Relaxed structures from a DFT study of an adatom of Ni on the S face on free-standing monolayer WSSe (Janus 2H)

They can include metastable forms and reference structures, such as a clean host or a free molecule. Learned potentials proposed many of the starting structures, and made any amorphous part.

A slab (NiS36Se36W36, charge -1, net moment 1 μB), relaxed in r2SCAN+rVV10:
109
Lattice="19.4011 0 0 -9.7005 16.8018 0 0 0 19" pbc="T T F"
Se 3.228 1.86 7.637
Se 6.466 1.863 7.607
Se 9.703 1.863 7.607
Se 12.942 1.861 7.637
Se 1.61 4.666 7.638
Se 4.846 4.664 7.605
Se 8.085 4.666 7.598
Se 11.323 4.664 7.605
Se 14.559 4.666 7.638
Se -3.228 7.458 7.628
Se -0.003 7.458 7.628
Se 3.231 7.468 7.608
Se 6.467 7.469 7.597
Se 9.703 7.469 7.596
Se 12.939 7.468 7.608
Se -4.847 10.268 7.612
Se -1.616 10.265 7.616
Se 1.616 10.268 7.612
Se 4.848 10.273 7.609
Se 8.085 10.273 7.606
Se 11.322 10.273 7.609
Se -6.472 13.076 7.627
Se -3.235 13.069 7.615
Se 0.003 13.069 7.615
Se 3.24 13.076 7.627
Se 6.466 13.077 7.639
Se 9.703 13.076 7.639
Se -4.86 15.87 7.627
Se -1.616 15.866 7.611
Se 1.628 15.87 7.627
Se -0.014 1.859 7.739
Se 16.184 1.859 7.74
Se -1.616 4.649 7.667
Se -8.097 15.875 7.665
Se 4.865 15.875 7.665
Se 8.085 15.888 7.745
W 6.474 -0.001 9.31
W 9.695 -0.001 9.31
W 4.862 2.803 9.31
W 8.085 2.801 9.297
W 11.308 2.803 9.311
W -3.232 5.609 9.343
W 0.001 5.609 9.343
W 3.245 5.61 9.31
W 6.467 5.602 9.294
W 9.702 5.603 9.294
W 12.925 5.61 9.31
W -4.851 8.405 9.311
W -1.616 8.405 9.318
W 1.62 8.405 9.311
W 4.853 8.4 9.299
W 8.085 8.399 9.293
W 11.316 8.4 9.299
W -6.461 11.199 9.31
W -3.235 11.201 9.311
W 0.003 11.202 9.311
W 3.229 11.199 9.31
W 6.466 11.19 9.312
W 9.703 11.19 9.312
W -8.075 13.996 9.344
W -4.845 13.998 9.319
W -1.616 14.001 9.309
W 1.613 13.998 9.319
W 4.843 13.996 9.343
W -6.461 16.797 9.341
W 3.229 16.797 9.341
W -1.615 2.833 9.426
W 1.65 2.819 9.351
W 14.52 2.819 9.351
W 8.085 13.962 9.351
W -9.66 16.788 9.427
W 6.429 16.787 9.427
S 6.48 1.87 10.833
S 9.689 1.87 10.833
S 4.864 4.674 10.831
S 8.085 4.671 10.82
S 11.306 4.674 10.831
S 3.244 7.476 10.834
S 6.472 7.466 10.822
S 9.698 7.466 10.822
S 12.926 7.476 10.834
S -4.849 10.267 10.839
S -1.616 10.274 10.84
S 1.617 10.268 10.839
S 4.846 10.257 10.833
S 8.085 10.251 10.832
S 11.323 10.257 10.833
S -3.226 13.065 10.841
S -0.005 13.065 10.841
S -4.83 15.864 10.849
S -1.616 15.866 10.838
S 1.598 15.864 10.849
S 3.277 1.871 10.859
S 12.892 1.871 10.86
S -1.616 4.715 10.903
S 1.646 4.703 10.86
S 14.524 4.703 10.86
S -3.237 7.487 10.851
S 0.006 7.487 10.851
S 6.452 13.028 10.861
S 9.717 13.028 10.862
S -6.451 13.053 10.851
S 3.219 13.053 10.851
S -8.037 15.841 10.905
S 4.805 15.842 10.905
S 0.133 1.941 10.989
S 16.037 1.942 10.99
S 8.084 15.718 10.988
Ni 17.786 0.933 11.404

A slab (NiS36Se36W36, charge -1, net moment 1 μB), relaxed in r2SCAN+rVV10:
109
Lattice="19.4011 0 0 -9.7005 16.8018 0 0 0 19" pbc="T T F"
Se 3.229 1.861 7.636
Se 6.467 1.862 7.607
Se 9.704 1.862 7.607
Se 12.941 1.862 7.638
Se 1.61 4.665 7.636
Se 4.848 4.665 7.605
Se 8.086 4.665 7.595
Se 11.324 4.665 7.605
Se 14.561 4.665 7.637
Se -3.228 7.458 7.627
Se -0.002 7.458 7.627
Se 3.23 7.468 7.607
Se 6.467 7.468 7.595
Se 9.705 7.468 7.596
Se 12.941 7.468 7.606
Se -4.846 10.27 7.611
Se -1.615 10.266 7.615
Se 1.617 10.269 7.612
Se 4.849 10.271 7.606
Se 8.086 10.273 7.605
Se 11.322 10.271 7.606
Se -6.471 13.077 7.627
Se -3.233 13.069 7.615
Se 0.005 13.07 7.615
Se 3.241 13.076 7.626
Se 6.467 13.075 7.637
Se 9.704 13.076 7.637
Se -4.858 15.869 7.626
Se -1.614 15.866 7.611
Se 1.629 15.869 7.626
Se -0.016 1.857 7.744
Se 16.184 1.857 7.739
Se -1.614 4.652 7.666
Se -8.097 15.877 7.665
Se 4.868 15.878 7.667
Se 8.085 15.885 7.738
W 9.7 -0.001 9.31
W 1.654 2.821 9.349
W 4.863 2.803 9.31
W 8.086 2.802 9.297
W 11.306 2.804 9.309
W -3.232 5.609 9.341
W 0.004 5.61 9.343
W 3.243 5.608 9.311
W 6.472 5.602 9.291
W 9.7 5.6 9.293
W 12.928 5.609 9.31
W -4.851 8.406 9.31
W -1.614 8.407 9.319
W 1.619 8.406 9.309
W 4.854 8.4 9.297
W 8.085 8.399 9.293
W 11.319 8.401 9.296
W -6.463 11.196 9.31
W -3.23 11.202 9.309
W 0.001 11.201 9.31
W 3.234 11.198 9.31
W 6.465 11.188 9.309
W 9.707 11.19 9.31
W -8.075 13.998 9.341
W -4.843 14 9.318
W -1.616 14.001 9.31
W 1.615 13.999 9.318
W 4.843 13.996 9.342
W -6.456 16.799 9.342
W -3.228 16.799 9.308
W 3.226 16.798 9.343
W -1.622 2.84 9.427
W 14.52 2.819 9.35
W 8.086 13.964 9.35
W -9.67 16.776 9.427
W 6.442 16.785 9.425
S 6.481 1.868 10.832
S 9.691 1.87 10.832
S 4.867 4.675 10.83
S 8.085 4.671 10.821
S 11.306 4.675 10.831
S -3.237 7.487 10.849
S 3.243 7.477 10.832
S 6.472 7.465 10.821
S 9.7 7.466 10.82
S 12.927 7.477 10.832
S -4.846 10.269 10.837
S -1.615 10.275 10.841
S 1.618 10.268 10.838
S 4.85 10.256 10.833
S 8.086 10.253 10.83
S 11.322 10.255 10.832
S -6.451 13.054 10.849
S -3.226 13.065 10.84
S -0.003 13.065 10.84
S -4.827 15.863 10.85
S -1.615 15.868 10.838
S 3.278 1.873 10.86
S 12.891 1.873 10.86
S -1.615 4.721 10.904
S 1.645 4.701 10.861
S 14.527 4.702 10.859
S 0.008 7.488 10.85
S 6.452 13.026 10.859
S 9.72 13.028 10.859
S 3.22 13.054 10.851
S -8.037 15.842 10.903
S 4.81 15.844 10.901
S 1.599 15.862 10.851
S 0.132 1.942 10.987
S 16.039 1.943 10.989
S 8.085 15.716 10.99
Ni 17.786 0.933 11.405

A slab (NiS36Se36W36, charge -1, net moment 1 μB), relaxed in r2SCAN+rVV10:
109
Lattice="19.4011 0 0 -9.7005 16.8018 0 0 0 19" pbc="T T F"
Se 0.001 1.87 7.434
Se 3.234 1.866 7.428
Se 6.465 1.867 7.425
Se 9.701 1.867 7.42
Se 12.937 1.867 7.425
Se 16.168 1.866 7.428
Se -1.616 4.667 7.427
Se 1.617 4.667 7.428
Se 4.85 4.664 7.425
Se 8.084 4.667 7.423
Se 11.318 4.666 7.423
Se 14.552 4.664 7.425
Se -3.234 7.467 7.421
Se 0.001 7.465 7.422
Se 3.235 7.467 7.422
Se 6.468 7.467 7.421
Se 9.701 7.468 7.423
Se 12.934 7.467 7.421
Se -4.85 10.267 7.421
Se -1.616 10.267 7.421
Se 1.618 10.267 7.421
Se 4.851 10.267 7.422
Se 8.086 10.269 7.426
Se 11.316 10.269 7.425
Se -6.466 13.068 7.428
Se -3.234 13.068 7.422
Se 0.001 13.068 7.421
Se 3.235 13.068 7.422
Se 6.468 13.068 7.428
Se 9.701 13.067 7.428
Se -8.08 15.866 7.435
Se -4.85 15.868 7.428
Se -1.616 15.868 7.421
Se 1.617 15.868 7.421
Se 4.851 15.868 7.427
Se 8.082 15.866 7.435
W 0.001 0 9.099
W 3.244 0.008 9.13
W 6.471 -0.001 9.12
W 9.701 0.001 9.116
W 12.931 -0.001 9.12
W 16.158 0.007 9.13
W 1.629 2.804 9.13
W 4.85 2.8 9.124
W 8.086 2.799 9.119
W 11.316 2.799 9.119
W 14.552 2.8 9.124
W 17.773 2.804 9.129
W -3.234 5.603 9.12
W 0 5.603 9.122
W 3.235 5.603 9.12
W 6.468 5.602 9.119
W 9.701 5.6 9.117
W 12.935 5.602 9.119
W -4.851 8.4 9.116
W -1.615 8.4 9.117
W 1.616 8.4 9.117
W 4.852 8.4 9.116
W 8.083 8.399 9.119
W 11.32 8.4 9.119
W -6.464 11.198 9.12
W -3.233 11.202 9.117
W 0.001 11.201 9.115
W 3.234 11.202 9.118
W 6.466 11.198 9.12
W 9.701 11.202 9.124
W -4.846 13.999 9.122
W -1.617 14 9.117
W 1.618 14 9.117
W 4.848 13.999 9.122
W 8.087 13.989 9.13
W 11.315 13.989 9.129
S 6.471 1.867 10.647
S 9.701 1.865 10.645
S 12.932 1.867 10.647
S -1.62 4.677 10.65
S 1.621 4.677 10.65
S 4.853 4.669 10.647
S 8.086 4.667 10.644
S 11.317 4.667 10.644
S 14.55 4.669 10.647
S -3.234 7.471 10.645
S 0.001 7.47 10.646
S 3.235 7.471 10.645
S 6.467 7.467 10.646
S 9.701 7.466 10.644
S 12.936 7.467 10.645
S -4.847 10.264 10.645
S -1.615 10.268 10.643
S 1.616 10.268 10.643
S 4.848 10.264 10.645
S 8.083 10.264 10.647
S 11.319 10.264 10.647
S -6.459 13.059 10.65
S -3.23 13.066 10.646
S 0.001 13.066 10.643
S 3.232 13.066 10.646
S 6.461 13.06 10.65
S -4.839 15.866 10.65
S -1.612 15.867 10.645
S 1.613 15.867 10.644
S 4.84 15.866 10.65
S 0.001 1.92 10.694
S 3.239 1.869 10.658
S 16.163 1.869 10.657
S 9.701 13.062 10.658
S -8.037 15.841 10.694
S 8.038 15.841 10.695
Ni 0.001 -0.001 11.58

A slab (NiS36Se36W36, charge -2), relaxed in r2SCAN+rVV10:
109
Lattice="19.4011 0 0 -9.7005 16.8018 0 0 0 19" pbc="T T F"
Se 3.215 1.859 7.827
Se 6.462 1.855 7.787
Se 9.708 1.855 7.787
Se 12.954 1.859 7.827
Se 1.611 4.646 7.825
Se 14.558 4.646 7.825
Se -1.616 4.673 7.817
Se 4.839 4.651 7.78
Se 8.085 4.664 7.777
Se 11.33 4.652 7.78
Se -3.235 7.452 7.808
Se 0.003 7.451 7.808
Se 3.232 7.463 7.78
Se 6.468 7.468 7.77
Se 9.702 7.468 7.77
Se 12.937 7.463 7.779
Se -4.849 10.265 7.773
Se -1.616 10.262 7.782
Se 1.617 10.265 7.773
Se 4.85 10.276 7.779
Se 8.085 10.283 7.784
Se 11.319 10.276 7.779
Se -6.468 13.072 7.801
Se -3.233 13.066 7.779
Se 0.001 13.066 7.779
Se 3.236 13.072 7.801
Se 6.474 13.1 7.84
Se 9.695 13.1 7.839
Se 4.836 15.85 7.81
Se -8.069 15.85 7.81
Se -4.861 15.87 7.809
Se -1.616 15.858 7.773
Se 1.629 15.869 7.809
Se -0.04 1.856 8.006
Se 16.209 1.855 8.007
Se 8.084 15.957 8.046
W 4.862 2.796 9.493
W 8.085 2.795 9.473
W 11.308 2.796 9.493
W -3.219 5.607 9.53
W -0.012 5.607 9.53
W 3.25 5.607 9.49
W 6.457 5.6 9.469
W 9.713 5.6 9.469
W 12.919 5.607 9.489
W -4.859 8.414 9.48
W -1.616 8.41 9.489
W 1.628 8.414 9.48
W 4.854 8.401 9.47
W 8.085 8.402 9.467
W 11.315 8.401 9.47
W -6.453 11.191 9.481
W -3.238 11.198 9.476
W 0.006 11.198 9.476
W 3.221 11.191 9.481
W 6.46 11.19 9.492
W 9.709 11.19 9.492
W -8.044 14.005 9.533
W -4.833 13.987 9.49
W -1.616 13.998 9.476
W 1.601 13.987 9.49
W 4.812 14.006 9.534
W -6.473 16.76 9.535
W -3.213 16.784 9.485
W -0.018 16.784 9.485
W 3.241 16.76 9.535
W 1.654 2.826 9.563
W 14.515 2.826 9.563
W 8.085 13.967 9.569
W -1.615 2.976 9.666
W -9.484 16.738 9.664
W 6.251 16.737 9.664
S 6.483 1.858 11.008
S 9.686 1.858 11.008
S 4.864 4.669 11.013
S 8.085 4.672 10.991
S 11.306 4.669 11.013
S -3.245 7.501 11.021
S 0.013 7.501 11.021
S 3.245 7.48 11.007
S 6.471 7.466 10.995
S 9.698 7.466 10.995
S 12.924 7.48 11.007
S -4.844 10.267 11.013
S -1.616 10.277 11.008
S 1.612 10.267 11.013
S 4.841 10.255 11.01
S 8.085 10.254 11.01
S 11.328 10.255 11.01
S -6.429 13.036 11.031
S 3.197 13.035 11.031
S 6.435 13.023 11.05
S 9.734 13.023 11.05
S -3.219 13.056 11.012
S -0.013 13.055 11.012
S -4.811 15.85 11.026
S 1.58 15.849 11.027
S -1.616 15.852 11.019
S 3.292 1.859 11.051
S 12.877 1.859 11.051
S 1.651 4.718 11.053
S 14.519 4.719 11.053
Ni 17.785 0.943 11.155
S 0.166 1.981 11.23
S 16.004 1.981 11.23
S -1.616 4.804 11.151
S 8.084 15.697 11.206
S -7.954 15.783 11.179
S 4.721 15.783 11.179

A slab (NiS36Se36W36, charge -2), relaxed in r2SCAN+rVV10:
109
Lattice="19.4011 0 0 -9.7005 16.8018 0 0 0 19" pbc="T T F"
Se 3.227 1.865 7.647
Se 6.463 1.862 7.602
Se 9.7 1.864 7.614
Se 12.937 1.861 7.631
Se 1.611 4.664 7.646
Se 4.845 4.665 7.606
Se 8.083 4.667 7.601
Se 11.319 4.664 7.611
Se 14.558 4.663 7.645
Se -3.232 7.457 7.622
Se -0.007 7.46 7.634
Se 3.227 7.468 7.602
Se 6.465 7.469 7.601
Se 9.7 7.468 7.591
Se 12.939 7.471 7.616
Se -4.85 10.269 7.614
Se -1.618 10.266 7.62
Se 1.612 10.269 7.617
Se 4.846 10.271 7.613
Se 8.081 10.273 7.611
Se 11.321 10.272 7.616
Se -6.476 13.077 7.622
Se -3.237 13.07 7.621
Se -0.001 13.069 7.61
Se 3.24 13.08 7.636
Se 6.463 13.076 7.63
Se 9.699 13.078 7.645
Se -4.861 15.868 7.634
Se -1.62 15.866 7.618
Se 1.629 15.87 7.636
Se -0.017 1.858 7.73
Se 16.184 1.858 7.747
Se -1.62 4.65 7.671
Se -8.101 15.877 7.671
Se 4.864 15.878 7.668
Se 8.083 15.889 7.747
W 6.471 0.011 9.313
W 12.932 0.01 9.345
W 4.875 2.805 9.312
W 8.068 2.798 9.3
W 11.315 2.799 9.314
W -3.234 5.62 9.345
W -0.004 5.608 9.345
W 3.248 5.621 9.312
W 6.464 5.599 9.296
W 9.698 5.614 9.295
W 12.922 5.607 9.314
W -4.839 8.406 9.312
W -1.633 8.401 9.321
W 1.628 8.401 9.313
W 4.839 8.392 9.299
W 8.093 8.394 9.295
W 11.299 8.392 9.302
W -6.459 11.21 9.312
W -3.239 11.199 9.313
W -0.002 11.213 9.312
W 3.227 11.196 9.313
W 6.463 11.202 9.313
W 9.699 11.189 9.314
W -8.068 13.994 9.346
W -4.859 13.99 9.321
W -1.608 13.996 9.312
W 1.596 13.991 9.322
W 4.857 13.997 9.345
W -6.463 16.796 9.346
W -0.008 16.799 9.314
W 0.032 0.001 9.426
W -1.6 2.83 9.426
W 1.631 2.811 9.355
W 14.502 2.81 9.353
W 8.066 13.957 9.353
W 6.429 16.781 9.431
S 6.477 1.87 10.842
S 9.686 1.872 10.831
S 4.862 4.675 10.833
S 8.084 4.671 10.82
S 11.3 4.674 10.831
S 0.002 7.49 10.847
S 3.24 7.476 10.841
S 6.469 7.467 10.819
S 9.694 7.465 10.831
S 12.926 7.479 10.83
S -4.851 10.268 10.84
S -1.617 10.274 10.839
S 1.612 10.268 10.837
S 4.846 10.254 10.831
S 8.08 10.251 10.831
S 11.322 10.256 10.83
S -3.23 13.067 10.839
S -0.009 13.064 10.85
S 3.219 13.057 10.846
S -4.831 15.861 10.848
S -1.62 15.866 10.838
S 1.599 15.863 10.847
S 3.276 1.876 10.856
S 12.888 1.873 10.871
S -1.619 4.715 10.902
S 1.645 4.702 10.857
S 14.525 4.7 10.859
S -3.241 7.487 10.859
S 6.448 13.027 10.871
S 9.714 13.032 10.858
S -6.455 13.054 10.859
S -8.045 15.844 10.902
S 4.804 15.843 10.907
S 0.127 1.942 10.999
S 16.037 1.944 10.989
S 8.083 15.718 10.989
Ni 17.781 0.933 11.409

A slab (NiS36Se36W36, charge -2), relaxed in r2SCAN+rVV10:
109
Lattice="19.4011 0 0 -9.7005 16.8018 0 0 0 19" pbc="T T F"
Se 0 1.858 7.406
Se 3.223 1.868 7.436
Se 6.464 1.868 7.413
Se 9.701 1.87 7.419
Se 12.938 1.868 7.414
Se 16.179 1.868 7.437
Se -1.616 4.669 7.422
Se 1.618 4.669 7.421
Se 4.849 4.662 7.419
Se 8.085 4.668 7.414
Se 11.317 4.668 7.414
Se 14.553 4.662 7.42
Se -3.233 7.466 7.413
Se 0.001 7.468 7.421
Se 3.234 7.466 7.413
Se 6.473 7.468 7.42
Se 9.701 7.466 7.409
Se 12.929 7.468 7.42
Se -4.852 10.268 7.418
Se -1.616 10.27 7.415
Se 1.617 10.27 7.415
Se 4.853 10.268 7.418
Se 8.088 10.273 7.415
Se 11.315 10.273 7.415
Se -6.469 13.069 7.42
Se -3.232 13.071 7.423
Se 0.001 13.067 7.411
Se 3.233 13.071 7.424
Se 6.47 13.069 7.42
Se 9.701 13.077 7.434
Se -8.087 15.874 7.414
Se -4.851 15.871 7.425
Se -1.617 15.871 7.415
Se 1.618 15.871 7.416
Se 4.852 15.871 7.426
Se 8.088 15.874 7.414
W 0 0.002 9.093
W 6.475 0.009 9.114
W 12.927 0.009 9.114
W -1.587 2.806 9.126
W 1.588 2.806 9.126
W 4.871 2.805 9.121
W 8.073 2.803 9.111
W 11.329 2.803 9.112
W 14.531 2.805 9.122
W -3.237 5.606 9.113
W 0.001 5.594 9.119
W 3.239 5.606 9.113
W 6.468 5.592 9.112
W 9.701 5.603 9.11
W 12.934 5.592 9.112
W -4.838 8.403 9.113
W -1.626 8.404 9.112
W 1.627 8.404 9.112
W 4.839 8.403 9.113
W 8.099 8.407 9.111
W 11.303 8.407 9.111
W -3.233 11.195 9.112
W 0.001 11.205 9.111
W 3.234 11.195 9.113
W 6.472 11.198 9.113
W 9.701 11.183 9.12
W 12.931 11.198 9.113
W -8.069 14.015 9.125
W -4.861 14.003 9.119
W -1.603 14.007 9.112
W 1.604 14.007 9.113
W 4.862 14.003 9.12
W 8.07 14.015 9.125
W -6.474 16.789 9.126
W 0.001 16.792 9.114
W 6.475 16.788 9.127
S 3.23 1.872 10.639
S 6.473 1.869 10.648
S 9.701 1.869 10.633
S 12.929 1.869 10.649
S 16.173 1.871 10.639
S -1.622 4.679 10.646
S 1.624 4.679 10.646
S 4.855 4.67 10.642
S 8.087 4.669 10.639
S 11.315 4.669 10.639
S 14.548 4.67 10.642
S -3.232 7.47 10.643
S 0.001 7.473 10.636
S 3.233 7.47 10.643
S 6.471 7.469 10.631
S 9.701 7.465 10.642
S 12.932 7.47 10.632
S -4.849 10.267 10.638
S -1.615 10.27 10.64
S 1.616 10.269 10.64
S 4.85 10.267 10.639
S 8.084 10.264 10.645
S 11.318 10.264 10.645
S -6.463 13.058 10.647
S -3.229 13.069 10.635
S 0 13.066 10.644
S 3.23 13.069 10.635
S 6.465 13.058 10.647
S 9.701 13.071 10.64
S -4.839 15.87 10.643
S -1.615 15.868 10.642
S 1.615 15.868 10.642
S 4.84 15.87 10.643
S 0.001 1.914 10.712
S -8.042 15.846 10.703
S 8.043 15.846 10.704
Ni -9.7 16.8 11.594

A slab (NiS36Se36W36, charge +2), relaxed in HSE06:
109
Lattice="19.3317 0 0 -9.6658 16.7417 0 0 0 19" pbc="T T F"
Se 9.666 1.863 7.342
Se 8.056 4.65 7.343
Se 11.276 4.65 7.343
Se -3.225 7.441 7.341
Se 0 7.442 7.342
Se 3.225 7.441 7.341
Se 6.447 7.438 7.342
Se 9.666 7.44 7.343
Se 12.885 7.438 7.342
Se -4.833 10.227 7.341
Se -1.611 10.23 7.333
Se 1.612 10.23 7.333
Se 4.834 10.227 7.341
Se -3.221 13.02 7.343
Se 0 13.021 7.333
Se 3.221 13.02 7.343
Se -1.608 15.813 7.341
Se 1.609 15.813 7.341
Se 0 1.869 7.425
Se 3.221 1.859 7.39
Se 6.442 1.863 7.356
Se 12.89 1.863 7.356
Se 16.111 1.859 7.39
Se 4.835 4.647 7.356
Se 14.497 4.647 7.356
Se -1.614 4.656 7.37
Se 1.614 4.657 7.37
Se 8.059 10.231 7.357
Se 11.273 10.231 7.357
Se -6.44 13.015 7.37
Se 6.44 13.015 7.37
Se 9.666 13.023 7.391
Se -8.047 15.806 7.425
Se -4.825 15.811 7.37
Se 4.826 15.811 7.37
Se 8.047 15.806 7.425
W 9.666 0.001 9.036
W 8.059 2.793 9.042
W 11.273 2.793 9.042
W 6.449 5.582 9.042
W 9.666 5.58 9.038
W 12.883 5.582 9.042
W -1.612 8.375 9.034
W 1.612 8.375 9.034
W 4.835 8.369 9.037
W 8.056 8.365 9.042
W 11.277 8.365 9.042
W 14.497 8.369 9.037
W -3.218 11.157 9.034
W 0 11.161 9.028
W 3.218 11.157 9.034
W -1.606 13.95 9.034
W 1.606 13.95 9.034
W 0 0 9.125
W 3.256 -0.001 9.093
W 6.461 0 9.05
W 12.871 0 9.05
W 16.076 -0.001 9.093
W -1.628 2.819 9.093
W 1.628 2.819 9.093
W 4.839 2.793 9.066
W 14.493 2.793 9.066
W -3.231 5.594 9.05
W 0 5.597 9.056
W 3.231 5.594 9.05
W -6.436 11.146 9.05
W 6.437 11.146 9.05
W 9.666 11.154 9.066
W -8.037 13.921 9.094
W -4.818 13.943 9.056
W 4.819 13.943 9.056
W 8.037 13.921 9.094
S 0 1.929 10.597
S 3.246 1.874 10.604
S 6.463 1.862 10.577
S 9.666 1.86 10.567
S 12.869 1.862 10.577
S 16.086 1.874 10.604
S -1.623 4.699 10.587
S 1.624 4.699 10.587
S 4.844 4.666 10.577
S 8.06 4.653 10.568
S 11.272 4.653 10.568
S 14.488 4.666 10.577
S 6.444 7.44 10.567
S 9.666 7.435 10.568
S 12.888 7.44 10.567
S -3.224 7.456 10.568
S 0 7.463 10.569
S 3.225 7.456 10.568
S -4.82 10.22 10.568
S -1.607 10.233 10.559
S 1.607 10.233 10.559
S 4.82 10.22 10.568
S 8.047 10.213 10.578
S 11.285 10.213 10.578
S -6.407 12.985 10.587
S -3.202 13.009 10.569
S 0 13.016 10.559
S 3.202 13.009 10.569
S 6.408 12.985 10.587
S 9.666 12.993 10.604
S -7.995 15.777 10.596
S -4.784 15.798 10.587
S -1.595 15.805 10.568
S 1.596 15.805 10.568
S 4.784 15.798 10.587
S 7.996 15.777 10.596
Ni 0 -0.001 11.667

A slab (NiS36Se36W36, charge +2, net moment 2 μB), relaxed in HSE06:
109
Lattice="19.3317 0 0 -9.6658 16.7417 0 0 0 19" pbc="T T F"
Se -0.002 1.859 7.304
Se 3.22 1.859 7.284
Se 6.439 1.858 7.266
Se 9.662 1.861 7.257
Se 12.89 1.86 7.262
Se 16.107 1.857 7.274
Se -1.61 4.648 7.27
Se 1.612 4.642 7.274
Se 4.829 4.647 7.266
Se 8.054 4.649 7.256
Se 11.275 4.647 7.253
Se 14.496 4.649 7.26
Se -3.222 7.438 7.253
Se 0 7.438 7.26
Se 3.224 7.439 7.259
Se 6.443 7.437 7.257
Se 9.662 7.44 7.253
Se 12.888 7.44 7.252
Se -4.834 10.231 7.253
Se -1.608 10.232 7.254
Se 1.614 10.23 7.257
Se 4.833 10.233 7.26
Se 8.056 10.232 7.262
Se 11.274 10.229 7.26
Se -6.445 13.022 7.27
Se -3.224 13.022 7.26
Se 0.001 13.024 7.257
Se 3.231 13.026 7.264
Se 6.451 13.023 7.279
Se 9.663 13.02 7.274
Se -8.057 15.81 7.304
Se -4.839 15.816 7.275
Se -1.611 15.813 7.259
Se 1.613 15.81 7.26
Se 4.839 15.816 7.279
Se 8.061 15.815 7.308
W 9.668 5.581 8.949
W 12.88 5.583 8.95
W -4.831 8.372 8.948
W 11.276 8.363 8.95
W 0.006 0.003 8.986
W 3.232 0.006 8.987
W 9.669 0.002 8.953
W 12.88 0.004 8.962
W 16.101 0.016 8.986
W 1.622 2.795 8.987
W 4.839 2.793 8.97
W 8.052 2.792 8.955
W 11.275 2.788 8.953
W 14.495 2.794 8.964
W 17.696 2.8 8.978
W 0.002 5.583 8.964
W 3.221 5.584 8.962
W 6.445 5.577 8.955
W 16.106 5.584 8.955
W -1.616 8.372 8.95
W 1.612 8.369 8.953
W 4.836 8.372 8.953
W 8.053 8.369 8.953
W -3.222 11.156 8.95
W 0.004 11.163 8.95
W 3.221 11.163 8.955
W 6.444 11.151 8.962
W 9.667 11.156 8.964
W 12.889 11.155 8.955
W 1.613 13.948 8.955
W 8.065 13.935 8.986
W 11.274 13.924 8.978
W -4.829 13.951 8.964
W -1.612 13.952 8.953
W 4.836 13.953 8.97
W -3.218 16.738 8.962
S -0.016 1.924 10.526
S 3.238 1.869 10.51
S 6.453 1.857 10.491
S 9.663 1.862 10.482
S 12.88 1.865 10.488
S 16.09 1.875 10.509
S 11.274 4.649 10.48
S -1.62 4.672 10.493
S 1.617 4.668 10.499
S 4.836 4.659 10.49
S 8.06 4.653 10.481
S 14.488 4.661 10.483
S -3.225 7.444 10.48
S -0.004 7.45 10.483
S 3.226 7.448 10.484
S 6.445 7.436 10.482
S 9.663 7.438 10.48
S 12.89 7.441 10.477
S -4.832 10.226 10.48
S -1.607 10.232 10.478
S 1.61 10.228 10.481
S 4.827 10.228 10.485
S 8.056 10.22 10.488
S 11.281 10.215 10.483
S -6.429 13.002 10.493
S -3.216 13.012 10.483
S -0.002 13.021 10.481
S 3.22 13.02 10.489
S 6.437 13.001 10.497
S 9.669 12.996 10.509
S -8.007 15.765 10.526
S -4.815 15.807 10.499
S -1.602 15.811 10.484
S 1.606 15.807 10.485
S 4.813 15.815 10.497
S 8.016 15.789 10.531
Ni 0.029 0.016 11.748

A slab (NiS36Se36W36, charge +1, net moment 1 μB), relaxed in HSE06:
109
Lattice="19.3317 0 0 -9.6658 16.7417 0 0 0 19" pbc="T T F"
Se -0.001 1.86 7.314
Se 3.22 1.859 7.294
Se 6.44 1.861 7.279
Se 9.664 1.86 7.27
Se 12.887 1.86 7.276
Se 16.106 1.86 7.286
Se 1.612 4.646 7.287
Se 4.832 4.647 7.279
Se 8.052 4.649 7.27
Se 11.274 4.649 7.267
Se 14.497 4.649 7.272
Se -1.613 4.65 7.281
Se -3.222 7.441 7.267
Se 0.001 7.438 7.273
Se 3.223 7.44 7.272
Se 6.443 7.439 7.27
Se 9.664 7.439 7.267
Se 12.886 7.44 7.265
Se -4.833 10.23 7.267
Se -1.609 10.232 7.267
Se 1.614 10.232 7.27
Se 4.835 10.232 7.273
Se 8.055 10.23 7.276
Se 11.274 10.23 7.272
Se -6.445 13.02 7.281
Se -3.223 13.024 7.273
Se 0.002 13.023 7.27
Se 3.229 13.025 7.278
Se 6.45 13.024 7.29
Se 9.664 13.018 7.287
Se -8.055 15.811 7.314
Se -4.836 15.815 7.287
Se -1.611 15.813 7.272
Se 1.612 15.813 7.273
Se 4.838 15.815 7.29
Se 8.059 15.814 7.319
W 0.004 0.002 8.993
W 3.234 0.006 8.997
W 6.449 0 8.973
W 9.666 0.001 8.966
W 12.883 0.002 8.973
W 16.099 0.018 8.996
W 1.623 2.797 8.997
W 4.836 2.792 8.982
W 8.055 2.791 8.967
W 11.273 2.792 8.965
W 14.492 2.795 8.976
W 17.699 2.801 8.988
W -0.001 5.583 8.975
W 3.225 5.585 8.973
W 6.445 5.58 8.968
W 9.665 5.58 8.963
W 12.884 5.582 8.962
W 16.104 5.586 8.967
W -4.834 8.37 8.96
W -1.612 8.372 8.962
W 1.612 8.372 8.965
W 4.834 8.37 8.966
W 8.055 8.367 8.965
W 11.276 8.367 8.962
W -6.441 11.154 8.967
W -3.221 11.16 8.962
W 0.001 11.161 8.963
W 3.223 11.161 8.967
W 6.444 11.155 8.973
W 9.666 11.153 8.976
W -4.831 13.949 8.975
W 8.065 13.933 8.996
W 11.276 13.927 8.988
W -1.609 13.951 8.965
W 1.611 13.952 8.967
W 4.835 13.953 8.981
S -0.015 1.926 10.534
S 3.235 1.867 10.519
S 6.453 1.861 10.5
S 9.665 1.861 10.493
S 12.877 1.865 10.498
S 16.09 1.877 10.516
S -1.623 4.672 10.502
S 1.617 4.671 10.507
S 4.838 4.658 10.501
S 8.057 4.652 10.493
S 11.274 4.653 10.49
S 14.491 4.66 10.495
S -3.225 7.447 10.49
S -0.001 7.448 10.493
S 3.224 7.447 10.495
S 6.445 7.44 10.493
S 9.666 7.437 10.49
S 12.887 7.44 10.488
S -4.829 10.225 10.49
S -1.61 10.231 10.489
S 1.61 10.232 10.492
S 4.83 10.226 10.496
S 8.053 10.219 10.498
S 11.281 10.219 10.495
S -6.431 13 10.502
S -3.216 13.016 10.493
S 0 13.02 10.491
S 3.218 13.019 10.498
S 6.437 13.004 10.508
S 9.671 12.996 10.516
S -8.005 15.766 10.534
S -4.812 15.806 10.506
S -1.605 15.81 10.495
S 1.605 15.812 10.496
S 4.815 15.814 10.508
S 8.013 15.788 10.539
Ni 0.028 0.015 11.735
